Cu2AuZn2 (space group I4/mmm), (110) surface, slab: large by r2SCAN → adsorption energy of C by r2SCAN 3.36 eV, adsorption energy of CO by r2SCAN -0.75 eV, adsorption energy of C less that of CO by r2SCAN 4.11 eV
Ni2Ga2Ge (nickel gallium germanide) (space group P3m1, no. 156), (11-20) surface by r2SCAN → adsorption energy of C by r2SCAN 3.70 eV, adsorption energy of CH3 by r2SCAN 0.83 eV, adsorption energy of C less that of CH3 by r2SCAN 2.86 eV
Mo-Zn-Ga compound Mo2Zn3Ga (space group P4132, no. 213), (110) surface, slab: large by r2SCAN → adsorption energy of C by r2SCAN 1.79 eV, adsorption energy of O by r2SCAN -1.23 eV, adsorption energy of C less that of O by r2SCAN 3.02 eV
Co18Ag20Ge3 (cobalt silver germanide) (space group P-3, no. 147), (0001) surface, slab: large by r2SCAN → adsorption energy of C by r2SCAN 4.74 eV, adsorption energy of CH3 by r2SCAN 0.91 eV, adsorption energy of C less that of CH3 by r2SCAN 3.83 eV
ScPd4In3 (space group Im-3m), (110) surface, slab: large by r2SCAN → adsorption energy of C by r2SCAN 3.25 eV, adsorption energy of CH3 by r2SCAN 0.63 eV, adsorption energy of C less that of CH3 by r2SCAN 2.62 eV
full-Heusler GeRu2V(110) surface, slab: large by r2SCAN → adsorption energy of C by r2SCAN 1.80 eV, adsorption energy of O by r2SCAN -0.95 eV, adsorption energy of C less that of O by r2SCAN 2.75 eV
Co-Pt-Cu-Ga compound Co15Pt5Cu3Ga (space group P-3m1, no. 164), (0001) surface, slab: large by r2SCAN → adsorption energy of C by r2SCAN 4.30 eV, adsorption energy of CH3 by r2SCAN 0.83 eV, adsorption energy of C less that of CH3 by r2SCAN 3.47 eV
Mo3Si4 (molybdenum silicide) (space group I4/mmm, no. 139) by r2SCAN (remark: +1.67 eV on another face) → adsorption energy of C by r2SCAN 2.15 eV
tetragonal diiron boride(101) surface, slab: large by r2SCAN → adsorption energy of C by r2SCAN 1.32 eV, adsorption energy of O by r2SCAN 0.17 eV, adsorption energy of C less that of O by r2SCAN 1.14 eV
Pd-Zn-In compound Pd4ZnIn3 (space group P4/mmm, no. 123) by r2SCAN (remark: +3.65 eV on another face) → adsorption energy of C by r2SCAN 3.95 eV
full-Heusler Ru2SiV(110) surface, slab: large by r2SCAN → adsorption energy of C by r2SCAN 1.73 eV, adsorption energy of O by r2SCAN -1.01 eV, adsorption energy of C less that of O by r2SCAN 2.74 eV